Calculated properties

r²SCAN+rVV10 gives KPt2Te3 (R-3m) an E_above_hull of 0.0 meV atom⁻¹, a crystal binding energy relative to isolated atoms of 4.09 eV atom⁻¹, a density ρ of 7.67 g/cc and a formation energy with SOC of -0.604 eV atom⁻¹. r2SCAN gives HfTcFeSb (F-43m) a valence-band separation Ev1 − Ev2 of 0.00 eV.